Na2Li2TeSe(11-20) (R3m, rhombohedral), slab thickness = 4.7 Å by HSE06@PBE → calculated smallest direct gap 3.159 eV
Ni2Al5 (P63/mmc) by GGA-PBE → density of states within about 0.4 eV of the Fermi level 0.358 states/eV per atom